Computed values

MgSn3O4 (#38), applied [010]–[100] shear of +4.5% | DD-RSH-CAM | calculated smallest direct gap 3.330 eV
GaPtV (#216), lattice parameters set to TaPtGa values | HSE06 hybrid DFT | calculated smallest direct gap 1.265 eV
In2Ga5P3As4 (R3m) | HISS | calculated smallest direct gap 1.740 eV
GeSi7 (#8) | DFT (PBEsol) | calculated smallest direct gap 0.753 eV